DFT results

r2SCAN+U run on MnCeK2O4 (P2/c) finished: density = 4.53 g/cm³, energy above competing phases = 40 meV/atom
the study of doping limits (r2SCAN+rVV10, against HSE06's band edges) run on Sb2S3 (Pnma) finished: n-type doping limit below the conduction-band bottom = 0.52 eV, p-type doping limit above the valence-band top = 0.28 eV, higher doping limit = 0.52 eV
r²SCAN run on wurtzite-stannite CdCu2GeSe4, neutral Cu vacancy (V_Cu) finished: change of the net moment by a vacancy = 0.00 μB
r2SCAN+rVV10 run on Ta2BS (P63/mmc) finished: density = 12.07 g/cm³, energy above competing phases = 14 meV/atom, cohesive energy = 7.48 eV/atom, states at Fermi level = 0.28 per eV per atom
r2SCAN+D4 run on GeSbSe (C2/m), (100) surface finished: surface energy = 0.16 J/m²
r²SCAN run on Al27Cu9As18TeSe17 (100) surface (Pmm2) (remark: may be polar) finished: surface energy = 0.72 J/m²
r²SCAN run on Zn16PdTh2 (01-12) surface (R3m) finished: surface energy = 1.33 J/m²
r²SCAN run on Ir4Ru5 (R-3m) finished: density = 17.02 g/cm³, energy above competing phases = 34 meV/atom, cohesive energy = 6.68 eV/atom, states at Fermi level = 0.77 per eV per atom